Calculated properties

Thiophene adsorbed on bare TiN(100) (1.16 nm² cell) was studied in r2SCAN+rVV10, where its shortest C–Ti distance between the molecule and the surface (C in the molecule, Ti in the surface) equals 2.27 angstrom, its shortest S–Ti distance between the molecule and the surface (S in the molecule, Ti in the surface) equals 2.57 angstrom, its Δd_max(C–S)/d0 upon adsorption equals 8 % and its Q_Bader(adsorbate) equals -1.03 e.